Simulation summary

r²SCAN run on Sc2Cr3O12 (Pbcn) finished: ε_inf = 3.63, frequency of the lowest-lying optical mode = 24 1/cm, wavenumber of the highest vibrational mode at the Brillouin zone center with TO–LO splitting = 1066 1/cm, maximum principal value of the scandium Born effective charge tensor = 6.15 e, maximum principal refractive index n_max = 1.93
Boltzmann equation in PET-MAD, on a structure that the potential relaxed and DFT didn't run on HgBeF4 (I41/a), temperature: 300 finished: average phonon thermal conductivity at 300 K from Boltzmann transport with an ML potential = 2.02 W m-1 K-1, phonon thermal conductivity in the direction of highest conductivity at 300 K from Boltzmann transport calculations with an ML potential = 2.41 W m-1 K-1, min. principal κL (300 K, BTE, MLIP) = 1.25 W m-1 K-1, ratio of maximum to minimum directional lattice thermal conductivity at 300 K from the Boltzmann transport equation with a machine learning interatomic potential = 1.94, average isotopically pure lattice thermal conductivity at 300 K (BTE, machine-learning potential) = 2.03 W m-1 K-1, average fractional linewidth Γ/ω at T = 300 K from the phonon BTE with an ML potential = 4.2 %
r²SCAN run on K3CuSi4 (No. 40) finished: density = 2.06 g/cm³, energy relative to the most stable decomposition products = 37 meV atom⁻¹, cohesive energy = 3.22 eV per atom
HSE run on Mg6GeN2S (No. 123) finished: V/N = 14.8 Å3/atom
r2SCAN with the coupling to phonons run on RuRh2H8 (No. 123) finished: electronic heat capacity coefficient γel (r2SCAN functional) = 2.21 mJ/(mol K²)
r²SCAN run on MgNi3In2 (No. 191) finished: magnetic moment = 0.00 μB/atom
r2SCAN+D4 run on AgAuCl4 (No. 15) finished: magnetic moment = 0.00 μB/atom
r2SCAN+D4 with independent particles and r2SCAN+D4's gap run on CdAs2 (Pna21) finished: electronic contribution to the relative permittivity at the independent-particle level = 10.97, polarization-dependent absorption edge shift = 0.32 eV; vs observed: CdAs2 (I4122): electronic permittivity = 10 (high-frequency reflectivity)
r2SCAN+rVV10 run on KTaCl6 (R-3) finished: magnetic moment = 0.00 μB/atom
PBEsol, Reuss's bound at 300 K run on Tb2RuIn (No. 225) finished: BR (300 K, PBEsol) = 90.5 GPa
r²SCAN run on BeAuScS3 (No. 164) finished: formation energy from the elements = -1.31 eV per atom
HSE run on CsGaSeBr2 (No. 2) finished: computed smallest direct gap = 3.93 eV
r2SCAN+rVV10 run on ThSb2 (No. 129) finished: flat-surface absorptance averaged over the solar spectrum = 48 %, plasmonic quality factor −ε1/ε2 at 1064 nm = 0.26, reflectance (1064 nm) = 59 %, visible light transmittance of a film 10 nm thick = 28 %, variation of reflectance R with polarisation at 1064 nm = 25 points
PET-OMAD run on ScZr2Ga (No. 123) finished: isochoric thermal pressure coefficient γV (ML potential, 300 K) = 4.61 MPa/K
r2SCAN+rVV10 run on LaFeBeB (No. 7) finished: formation energy from the elements = -0.03 eV per atom
r²SCAN run on LiTh2AlSi2 (Imm2) finished: V/N = 21.5 Å3/atom